First-principles data

## Sr9Cu2Zn4O14 [C2/m], (001) surface, ending in Zn over O
r2SCAN meta-GGA results
outer atoms move out from slab middle (Zn): -0.12 Å

## InVO4 [Cmcm], interstitial O, in the growth that favours it most
r2SCAN with HSE06 band edges results
formation energy with Fermi level at valence band top (charge +2): 1.23 eV
formation energy with Fermi level at valence band top (charge +1): 1.05 eV
formation energy with Fermi level at valence band top (charge 0): 2.75 eV
formation energy with Fermi level at valence band top (charge -1): 6.06 eV
formation energy with Fermi level at valence band top (charge -2): 9.44 eV

## CoRu₇ [P6̄m2, #187], Co_Ru–Ru_Co double antisite, charge: 0
r2SCAN meta-GGA results
energy to exchange two nearby atoms: -0.18 eV

## BaNiO₂ [Cmcm, #63], Mn dopant on a Ni site
HSE06 hybrid DFT results
transition level above valence band (+1/0): 1.13 eV
transition level below conduction band (+1/0): 1.55 eV
transition level above valence band (0/-1): 1.91 eV
transition level below conduction band (0/-1): 0.77 eV

## BaPd₂Sb₂ [P4/nmm, #129], (001) facet, outermost layer a half layer of Ba, subsurface Sb
r2SCAN meta-GGA results
work function: 1.94 eV

## AlWO₄ [Cmmm, #65], (100) facet, outermost layer O, subsurface AlWO₂, from the bulk band edges
HSE06 hybrid DFT results
ionization potential: 7.38 eV

## CaCu5-type YCo₅
r2SCAN meta-GGA results
nearest neighbours (Co–Co): 2.41 Å
nearest neighbours (Y–Co): 2.86 Å

## Lu₂O₂(O₂) [C2/m, #12], O-site vacancy, site 4i at 0.4 0 0.55
r2SCAN with HSE06 band edges results
transition level above valence band (0/-1): 2.77 eV
transition level below conduction band (0/-1): 3.16 eV
transition level above valence band (-1/-2): 3.08 eV
transition level below conduction band (-1/-2): 2.84 eV
transition level above valence band (-2/-3): 3.35 eV
transition level below conduction band (-2/-3): 2.58 eV

## Ca₂Ta₂O₇ [C2/m, #12], native Ta interstitial
HSE06 hybrid DFT results
transition level above valence band (+2/+1): 4.15 eV
transition level below conduction band (+2/+1): 2.10 eV
transition level above valence band (+1/0): 4.40 eV
transition level below conduction band (+1/0): 1.85 eV

## antifluorite Mg₂C, Al dopant on a C site, in the growth that favours it most
r2SCAN with HSE06 band edges results
formation energy with Fermi level in mid gap: 4.24 eV

## MgCdTe₂ [Cm, #8], Cd on the Mg site, site 2a at 0.25 0 0.75, in the growth that favours it most
r2SCAN+rVV10 with HSE06 band edges results
formation energy with Fermi level at valence band top (charge 0): -0.01 eV

## In₂AlN₃ [Cmc2₁, #36], Mg dopant on an Al site
r2SCAN with HSE06 band edges results
remark: further charges may be stable
transition level above valence band (0/-1): 0.58 eV
transition level below conduction band (0/-1): 1.48 eV

## HfTi₇N₈ [Fm3̄m, #225], dilute Al dopant
r2SCAN meta-GGA results
remark: it replaces Hf; with a chemical potential of -2.08 eV for the replaced atom
heat of solution from its element: -0.72 eV

## 3C-SiC, migration of the W interstitial, charge state +1, unpaired electrons: 1
r2SCAN meta-GGA results
remark: this method missed its lab check
migration barrier (in all three dimensions): 1.46 eV

## SrCaGe₂ [Pmc2₁, #26], (010) facet, outermost layer SrGe, subsurface CaGe
r2SCAN meta-GGA results
work function: 2.82 eV

## HfPoS [P3m1, #156]
r2SCAN+rVV10 results
volume: 27.4 Å³/atom

## CdSnAs₂ [P4̄m2, #115], (101) facet, outermost layer a half layer of As, subsurface CdSn
r2SCAN+rVV10 results
mean surface energy: 0.92 J/m²
mean tensile surface stress averaged over directions: 0.9 N/m

## BaZnP₂O₇ [P1̄, #2], Zn-site vacancy
r2SCAN with HSE06 band edges results
transition level above valence band (-1/-2): 2.62 eV
transition level below conduction band (-1/-2): 3.88 eV

## stillwellite-type BaBPO₅, (101̄0) facet, outermost layer a half layer of O, subsurface a half layer of O and BaP
r2SCAN meta-GGA results
calculated gap at face: 5.58 eV

## LaYTe₃ [Cmcm, #63], (001) facet, outermost layer a half layer of LaTe, subsurface Te
r2SCAN+rVV10 results
outer atoms move out from slab middle (La): -0.73 Å
outer atoms move out from slab middle (Te): 0.19 Å

## diamond cubic Si, N in an interstitial position complexed with H in an interstitial position
HSE06 hybrid DFT results
binding energy (positive if they attract) (Fermi level at the valence band's top): 1.38 eV
binding energy (positive if they attract) (Fermi level at mid-gap): 2.45 eV
binding energy (positive if they attract) (Fermi level at the conduction band's bottom): 2.05 eV
binding energy (positive if they attract) (between neutral defects): 2.83 eV

## RuPSe [P2₁/c, #14], Se-site vacancy
r2SCAN with HSE06 band edges results
transition level above valence band (+2/+1): 0.32 eV
transition level below conduction band (+2/+1): 0.50 eV
transition level above valence band (+1/0): 0.47 eV
transition level below conduction band (+1/0): 0.35 eV

## Dy2O3 [Ia-3], interstitial Ru
DD-RSH-CAM results
remark: further charges may be stable
zero phonon line (electron capture at charge +3): 4.41 eV
relaxation energy (electron capture at charge +3): 1.03 eV
mean phonon energy (electron capture at charge +3): 59 meV
lower bound on the Huang Rhys factor (electron capture at charge +3): 17.5
classical barrier to nonradiative capture (electron capture at charge +3): 2.76 eV
emission peak if radiative (electron capture at charge +3): 3.38 eV

## L21 Fe₂TiGa, (110) facet, outermost layer Fe₂TiGa, subsurface Fe₂TiGa
r2SCAN meta-GGA results
moment within spheres of topmost atoms (Fe): 2.67 μB
moment within spheres of topmost atoms (Ti): 1.12 μB

## Ca4Pd4Si3 [C2/c], (20-1) surface, ending in Ca over Ca and Pd
r2SCAN meta-GGA results
outer atoms move out from slab middle (Ca): -0.12 Å

## Ag₆GeO₄(SO₄) [I4₁/amd, #141], neutral O-site vacancy, site 16h at 0 0.04 0.82, O-rich
r2SCAN meta-GGA results
formation energy: 1.95 eV

## CaBi₆V₄O₂₀ [P1̄, #2]
r2SCAN meta-GGA results
nearest neighbours (V–O): 1.70 Å
nearest neighbours (Bi–O): 2.11 Å
nearest neighbours (Ca–O): 2.36 Å

## C₁₄H₂₈CoN₂O₁₂ [P1̄, #2], (100) facet, outermost layer H, subsurface C, from the bulk band edges
HSE06 hybrid DFT results
electron affinity: 2.82 eV

## YAuAl₃ [I4mm, #107], (101) facet, outermost layer Al, subsurface Al and Au
r2SCAN meta-GGA results
work function: 4.47 eV

## SrCuSb [P6₃/mmc, #194], (0001) facet, outermost layer a half layer of Sr, subsurface CuSb
r2SCAN+rVV10 results
work function: 1.90 eV

## NdCu2Ge2 [I4/mmm], neutral Ge vacancy, Ge-rich
r2SCAN meta-GGA results
formation energy: 2.14 eV

## BaPd [Cmcm, #63], (001) facet, outermost layer a half layer of BaPd, subsurface BaPd
r2SCAN meta-GGA results
tensile surface stress averaged over directions: 0.5 N/m